Crystal, Space group, Case, Functional, Remark, Result
zincblende indium phosphide, -, "indium-site bismuth, net spin 1 μB at charge +1 and 0 μB at charge 0", hybrid DFT (HSE06), such values missed their lab check, emission width at 0 K (electron capture at charge +1) 0.15 eV; emission width at 0 K (hole capture at charge 0) 0.14 eV
first transition state in the aqueous cleavage of the Si-C bond of Si(OH)F2-CH2SiH3 (a cluster model of SiC or SiCO) by OH⁻ with N(CH3)4⁺, -, "3 further explicit waters, etchant at 1 mol/L, its parts already together, associative path; at this point: Si-O forms and 2 H transfers", ωB97M-V/SMD//B3LYP-D4, -, Si-C Wiberg bond order (bond to the leaving group) 0.78; intrinsic atomic orbital charge on the central Si 1.87 e; intrinsic atomic orbital charge on the leaving C -1.12 e; Si-O Wiberg bond order (forming bond) 0.24
amorphous InGaZnO₄ slab bearing 6.9 OH per square nanometer of surface, -, "band of the twist of SiH2 bonded to two O (mixed with the bend of OH bonded to two Zn; one mode per cell) at the reacting site after the step O-H* + O-SiH2(NEt2)* → (O)2SiH2* + HNEt2 (earlier: SiH2(NEt2)2 binds at O-H and loses NEt2 as HNEt2), 1.2 nm² cell", r2SCAN+rVV10, "not checked against measurements; one small patch, and a learned potential made the glass; the product may have lower forms", "infrared intensity (per cell, field normal to the surface) 4.9 km/mol"
"thermal ALD of Mo on Mo(111) from MoO2(acac)2, then O2", -, "doses: 10 Pa for 2 s then 100 Pa for 10 s, with 5 s purges, acac: acetylacetonate", a mean-field microkinetic model on optB88-vdW//rev-vdW-DF2 (worse than guessing on published processes), "this model missed its lab check; the precursor already loosens a ligand as it lands; the model has no sink for the precursor's carbon, so any that stays limits growth; saturation is unsure, as dense layers rebuild the surface; no growth of Mo, with solid C favoured; that may be false, as this functional puts deposition too far uphill", net Mo growth per cycle (200 °C) 0.00 atoms/nm²; net Mo growth per cycle (300 °C) 0.00 atoms/nm²; net Mo growth per cycle (400 °C) -0.0064 atoms/nm²
standard-density a-SiO₂ network prepared by the bond-switch technique, -, "reaction Si-O + HCl → Si-Cl + H-O of one molecule with one Si-O bond, at one 1.62 Å bond picked for a low transition state, with the attacked Si bonded to 4 O, and the leaving O to 2 Si at an angle of 122° to the bond, at the transition state", r2SCAN+rVV10, the glass is a bond-switching model; the attacked bond doesn't fully break, imaginary wavenumber with the rest of the glass held still 360 cm-1; distance from the attacked Si to the leaving O 1.73 Å; distance from the attacked Si to the molecule's Cl 2.58 Å; distance from the molecule's Cl to the transferred H 1.63 Å; distance from the leaving O to the transferred H 1.14 Å
Co, P63/mmc, "free-standing 1.19 nm thick (0001) film, 6 atomic layers, with 9.6 Cl atoms/nm² adsorbed in an ordered layer on the top face", DFT-PBEsol, -, height of Cl above the film's highest atom 1.85 Å; shortest distance from adsorbed Cl to Co 2.28 Å
amorphous Ga2O3, -, "H atom (neighbours Ga at 1.58 Å (which has 2 O); nearest O at 2.26 and 2.66 Å) at an O vacancy with one H 2.1 Å away (charge 0; as H on metal; the missing O was bonded to 2 Ga; the metals nearest to the vacant site are Ga at 1.2 Å, Ga at 2.2 Å, Ga at 3.2 Å, Ga at 3.5 Å and Ga at 3.5 Å)", DFT (r2SCAN), a learned potential made the glass; this form is never the stable one in HSE06, net s spin on the atom (in its PAW sphere) 0.078 electrons
Pd (palladium), "Fm-3m, cubic", "in shear on (111) along [-1-12], other stresses relaxed", DFT (r2SCAN), "a lower, probably false magnetic state was set aside; past the first instability in r2SCAN", strain normal to the plane (at 10.5% shear strain) 1.3 %; strain normal to the plane (at 14% shear strain) 2.4 %; strain normal to the plane (at 17.5% shear strain) 3.8 %; strain normal to the plane (at 21% shear strain) 5.2 %; strain normal to the plane (at 21.9% shear strain) 5.6 %; strain normal to the plane (at 22.8% shear strain) 6.0 %
monoclinic HfO2, P21/c, "Y on Hf's site next to interstitial Cu, charge -1, spin 1/2, about C1 symmetry, nucleus: O with 4 Hf at 2.10 to 2.32 Å, 2.88 Å from the atom with the most spin", DD-PBE0 on HSE06 geometries, this charge is never the stable one, isotropic ¹⁷O hyperfine coupling a -15.3 MHz; axial ¹⁷O hyperfine coupling b (A∥ = a + 2b) -7.57 MHz; quadrupole coupling eQVzz/h of ¹⁷O -0.52 MHz; net spin on the atom (in its Voronoi cell) 0.068 electrons
4H-silicon carbide, -, "complex formed by silicon-site germanium and silicon-site vanadium, 4H polytype, charge 0, spin 1/2, on the hexagonal site of Si and the quasi-cubic site of Si, about Cs symmetry, nucleus: C with 3 Si at 1.86 to 1.89 Å and 1 V at 1.95 Å, 1.95 Å from the atom with the most spin", hybrid DFT (HSE06), -, principal ¹³C hyperfine value (smallest in size) -17.0 MHz; principal ¹³C hyperfine value (middle in size) -18.4 MHz; principal ¹³C hyperfine value (largest in size) -20.3 MHz; core-polarization part of the isotropic ¹³C hyperfine coupling 4.12 MHz
baddeleyite (zirconium dioxide), -, "complex formed by zirconium-site magnesium and zirconium-site tantalum, charge -2, spin 1/2, about C1 symmetry, nucleus: Mg with 6 O at 2.04 to 2.28 Å, part of the defect, 3.17 Å from the atom with the most spin", PBEsol on HSE06 geometries, -, quadrupole coupling eQVzz/h of ²⁵Mg 3.48 MHz; net spin on the atom (in its Voronoi cell) 0.001 electrons
O vacancy near the interface of SiO₂ on the polar faces of GaN, -, "1.2 Å into the amorphous SiO2 from interface 1, the Ga face, (0001), of GaN against SiO2, total charge 0, reaction: the O vacancy + H2 → 2 H on its cations", r2SCAN + harmonic transition-state theory, "one path at one site in one model; more than one step, with one saddle converged; only H's modes are counted, with one too many at the saddle; no tunnelling; not checked against measurements", "kinetic isotope effect on the forward rate, hydrogen over deuterium (at 125 °C) 0.8; kinetic isotope effect on the forward rate, hydrogen over deuterium (at 400 °C) 1.0; kinetic isotope effect on the reverse rate, hydrogen over deuterium (at 125 °C) 0.9; kinetic isotope effect on the reverse rate, hydrogen over deuterium (at 400 °C) 0.9"
"β-Si₃N₄(10-10) (NH₂: 4.5 nm⁻², NH: 4.5 nm⁻²)", -, "etch step (*N)3Si(NH2) + HCl(g) → (*N)2SiCl(NH2) + *NH (HCl breaking the Si-N back bond), 1.32 nm² cell", r2SCAN+rVV10, not checked against measurements; a proton is already shared or passed in the adsorbed state, adsorption energy before reaction (negative if bound) -1.52 eV
cubic indium(III) oxide, -, "complex formed by oxygen-site nitrogen and indium-site titanium, charge +2, on the In site with 6 O at 2.13 to 2.23 Å", DFT (r2SCAN), such values missed their lab check, initial-state O 1s binding-energy shift from the perfect crystal (one atom 3.7 Å from the defect's centre) 0.56 eV; initial-state O 1s binding-energy shift from the perfect crystal (one atom 3.8 Å from the defect's centre) 0.56 eV; initial-state O 1s binding-energy shift from the perfect crystal (one atom 3.9 Å from the defect's centre) 0.58 eV; initial-state O 1s binding-energy shift from the perfect crystal (one atom 4.4 Å from the defect's centre) 0.94 eV; initial-state O 1s binding-energy shift from the perfect crystal (one atom 4.6 Å from the defect's centre) 0.89 eV
clean InSb(110) surface, -, "reaction Sb(CH3)3(g) → Sb(CH3)2* + CH3* (dissociative adsorption; Sb(CH3)2 goes to the Sb atom and CH3 to the In atom) at two bonded surface atoms (bare In and bare Sb), 1.80 nm² cell", r2SCAN+rVV10, -, Sb-Sb distance at the transition state (a bond that the reaction forms) 3.55 Å; C-In distance at the transition state (a bond that the reaction forms) 2.31 Å; Sb-C distance at the transition state (a bond that the reaction breaks) 3.05 Å; lower bound on the transition state's imaginary frequency 79 cm-1
*RhCl₂ → *RhCl + *Cl on Rh(211) predosed with phosphorus to 3.7 atoms nm⁻², -, 1.07 nm² cell, r2SCAN+rVV10//rev-vdW-DF2, the same calculation in rev-vdW-DF2 missed its lab check on clean surfaces' barriers; the slab's lower magnetic state isn't used, "activation barrier from the adsorbed reactant 0.01 eV; reverse activation barrier from the separately adsorbed products 0.45 eV; energy of the transition state less that on the clean surface, both relative to the gas 0.73 eV"
gas-phase conversion of RuCl₂(CO)₃ to Ru(HCOO)Cl(CO)₃ via protonolysis by HCOOH with release of HCl, -, -, ωB97X-D3(BJ), -, "activation entropy at 298 K and 1 bar (from separated reactants, singlet path) -183.3 J/(mol K); zero-point contribution to the activation enthalpy (from separated reactants, singlet path) -9.2 kJ/mol"
"t-Hf₀.₅Zr₀.₅O₂ (112) slab in vacuum (P42/nmc, 8 cation layers)", -, "indexed on a 3.6 × 3.6 × 5.2 Å cell, Hf and Zr in alternate planes, with 2 H2O taken up on each face per 37 Å² cell", r2SCAN+rVV10, not checked against measurements; it may have no barrier to the lower form; only metastable, polar displacement of the cations relative to the anions in the film's middle (in-plane magnitude) 0.052 Å; polar displacement of the cations relative to the anions in the film's middle (out-of-plane magnitude) 0.002 Å
the reaction Ru(Me-amd)2(CO)2* → Ru(Me-amd)(CO)2* + Me-amd* on Ru(10-15) precovered with 10.6 B per nm², -, "1.69 nm² cell, Me-amd: N,N'-dimethylacetamidinate", harmonic transition-state theory on rev-vdW-DF2, "this method missed its lab check on clean surfaces' barriers; the surface itself rearranges; a bond is so stretched that an adsorbate may be little more than its pieces; the search may have missed a lower arrangement of the layer; only an estimate, as no saddle converged; may be too fast, as any rise to the separated fragments isn't counted", log10 of the forward rate constant in s⁻¹ (200 °C) 9.8; log10 of the forward rate constant in s⁻¹ (300 °C) 10.2; log10 of the forward rate constant in s⁻¹ (400 °C) 10.5
wurtzite GaN, P63mc, "Li on Ga's site next to S on N's site, charge 0, spin 1/2, about Cs symmetry, nucleus: Ga with 4 N at 1.93 to 1.94 Å, 1.94 Å from the atom with the most spin, mean of 2 alike", hybrid DFT (HSE06), the isotropic part lacks core polarization, isotropic ⁶⁹Ga hyperfine coupling a -101 MHz; axial ⁶⁹Ga hyperfine coupling b (A∥ = a + 2b) 0.66 MHz
ordered Ga₀.₅Al₀.₅Sb, "P-4m2, tetragonal", "gallium-site potassium, an ordered alloy, with the pure elements as reservoirs", hybrid DFT (HSE06), not checked against measurements, formation energy with Fermi level in mid gap 2.58 eV; most stable charge with Fermi level in mid gap -2 e; formation energy with Fermi level at valence band top (charge 0) 2.59 eV; formation energy with Fermi level at valence band top (charge -1) 3.13 eV; formation energy with Fermi level at valence band top (charge -2) 3.67 eV
"ZnEt2 adsorbed on fluorinated α-Al2O3(0001), with 5.1 terminal F and 5.1 bridging F per nm²", -, "coverage 0.73 per nm², reacted: split into ZnC2H5 (on F) and C2H5 (on Al), 1 Zn-C bond opened", HSE06-D3//r2SCAN+rVV10, not checked against measurements; other products may be lower, reactive adsorption energy from the gas (negative if exothermic) -1.46 eV
non-crystalline Ta₂O₅, -, "one triplet O2 molecule, at one cell's bottleneck, in a ring of 6 Ta and 6 O atoms, centred 1.8 Å from the nearest atom of the undisturbed glass, closest contact O to O 2.25 Å", r2SCAN+rVV10, "not checked against measurements; a learned potential made the glass; bonds of the glass change; the search can miss sites where the gas takes an electron or reacts; the barrier is only a lower bound for its path; one of the path's saddles is unconfirmed, so the barrier may be too low; a lower path may be missing", "barrier to permeation (highest point of the easiest path through the glass, relative to the free gas) 3.17 eV; barrier to diffusion (highest point of the easiest path through the glass, relative to the lowest site) 2.80 eV; zero-point correction to the barrier to permeation 0.06 eV"
antiparallel bilayer MgBr₂ with AbC AcB stacking, -, "sites lettered from the bottom, anions in capitals", optB86b-vdW, not checked against measurements, valence band maximum relative to the vacuum above -7.444 eV; conduction band minimum relative to the vacuum above -2.834 eV